{"compound": "Zn4SSePo2", "space_group": "I-42m", "method": "TASK", "hole effective mass (harmonic mean over directions) [mₑ]": 0.224}
{"compound": "(100)-oriented CaNi2SiAs surface", "space_group": "I4mm", "system": "4.0 Å thick film", "method": "r2SCAN-L", "vacuum work function [eV]": 3.96}
{"compound": "YIr2B2", "space_group": "Fddd", "system": "(010) surface, 4.6 Å film", "method": "DFT (r2SCAN)", "density of electronic states g(E) within roughly 0.2 eV on either side of the Fermi level [states/eV per atom]": 0.624}
{"compound": "Ni7Cu2", "space_group": "P-31m", "system": "Vac(Ni)^0 (next to 6 Cu and 6 Ni), supercell size: 27 atoms", "method": "PBEsol+DMFT", "largest local d moment surviving at long times in the paramagnet [Bohr magnetons]": 0.388, "maximum short-time (τ = 0) d-shell moment [Bohr magnetons]": 1.036}
{"compound": "HfZr", "space_group": "P-6m2", "system": "Vac(Zr)^0, (0001)-oriented, in-plane biaxial strain of +3%, supercell size 36 atoms", "method": "TPSS", "density of electronic states g(E) within roughly 0.4 eV on either side of the Fermi level [states/eV per atom]": 0.976}
{"compound": "(101)-oriented Co2PtAl3 surface", "space_group": "P4/mmm", "system": "10.7 Å thick film", "method": "hybrid DFT (HSE06)", "vacuum work function [eV]": 3.67}
{"compound": "Ti4Co3", "space_group": "P63/m", "system": "(0001) surface, 6.3 Å film", "method": "DFT (r2SCAN)", "surface energy [J/m^2]": 2.27}
{"compound": "hexagonal VB2", "system": "S(B), substitution level 1/16", "method": "PBEsol+DMFT", "largest local d moment surviving at long times in the paramagnet [Bohr magnetons]": 0.221, "maximum short-time (τ = 0) d-shell moment [Bohr magnetons]": 1.817}
{"compound": "Cu2SiSe2S", "space_group": "Cmc21", "method": "hybrid DFT (HSE06)", "hole effective mass (harmonic mean over directions) [mₑ]": 0.660, "mixing energy relative to Cu2SiS3 and Cu2SiSe3 in the Cmc21 structure [meV per atom]": 13.7}
{"compound": "ilmenite CdSnO3", "space_group": "R-3", "system": "P substituting for Cd, 1 in 8", "method": "DFT (r2SCAN)", "computed maximum bandgap in the neighbourhood of the Fermi energy [eV]": 0.943, "computed energy separation between the highest filled and lowest empty states [eV]": 0.000, "lab value": "undoped CdSnO3 (ilmenite, R-3): band gap 3.07 eV"}
{"compound": "Sr2CaZn3Sn4", "space_group": "P-4m2", "method": "DFT (r2SCAN)", "density of electronic states g(E) within roughly 0.4 eV on either side of the Fermi level [states/eV per atom]": 0.240}
{"compound": "Sc4PdZnAl2", "space_group": "R-3m", "system": "Zn(Sc)^0 (next to 4 Al, 1 Pd and 3 Zn), 32-atom simulation cell, with respect to the elemental phases", "method": "r2SCAN+D3(BJ)", "formation energy E_f [eV]": 0.96}
{"compound": "TaPd2Cu", "space_group": "P4/mmm", "system": "(110) surface, 4.0 Å film", "method": "hybrid DFT (HSE06)", "density of electronic states g(E) within roughly 0.2 eV on either side of the Fermi level [states/eV per atom]": 0.527}
{"compound": "(001)-oriented Sc2W2C3 surface", "space_group": "C2/m", "system": "5.2 Å thick film", "method": "HSE12", "computed band gap [eV]": 0.00}
{"compound": "SrPtAl6", "space_group": "P4/mmm", "system": "Sr(i)^0, supercell size: 32 atoms", "method": "rVV10", "density of electronic states g(E) within roughly 0.4 eV on either side of the Fermi level [states/eV per atom]": 0.285}
{"compound": "La2Ag3Cu2", "space_group": "C2/m", "method": "DFT (r2SCAN)", "lattice parameter a [Å]": 10.21, "b [Å]": 4.243, "cell length c [Å]": 6.994}
{"compound": "(010)-oriented CsAsH2 surface", "space_group": "Cm", "system": "14.8 Å thick film", "method": "DFT (PBEsol)", "E_vac − E_CBM [eV]": 1.69}
{"compound": "full-Heusler TiPd2Sn", "method": "PET-MAD-S 1.6 (machine-learned potential)", "ΔHf [eV per atom]": -0.61}
{"compound": "MgRhPdGa", "space_group": "F-43m", "system": "Ga(Pd)^0, supercell size: 32 atoms", "method": "DFT (r2SCAN)", "average outward breathing displacement of the defect's nearest neighbours [Å]": 0.048, "maximum host-atom displacement [Å]": 0.048}
{"compound": "(100)-oriented Na2ZnPH surface", "space_group": "P21/m", "system": "12.0 Å thick film", "method": "HSE12", "computed direct band gap [eV]": 1.762}
{"compound": "RhNi4", "space_group": "I4/m", "method": "MVS", "remark": "doubtful: the average over energy may be far from the value at the Fermi level itself, and can even change the other way", "density of electronic states g(E) within roughly 0.4 eV on either side of the Fermi level [states/eV per atom]": 1.187}
{"compound": "(100)-oriented YNiP2 surface", "space_group": "I-4m2", "system": "3.8 Å thick film", "method": "DFT (PBEsol)", "vacuum work function [eV]": 4.01}
{"compound": "HfZrI2Br2Cl2", "space_group": "C2", "method": "r2SCAN+D3(BJ)", "mixing energy relative to HfZrI4Cl2 and HfZrBr4Cl2 in the C2 structure [meV per atom]": 0.883}
{"compound": "(010)-oriented Ba3Ge4 surface", "space_group": "Immm", "system": "5.0 Å thick film", "method": "DFT (PBEsol)", "density of electronic states g(E) within roughly 0.2 eV on either side of the Fermi level [states/eV per atom]": 0.901}